- AlFe2Gd3Ge2 [Cmcm, No. 63]: PBE+U net moment 2.4 μB per atom
- YN [P63/mmc], started as NiAs type: PET-MAD-S 1.6 (machine-learned potential) bulk modulus 147 GPa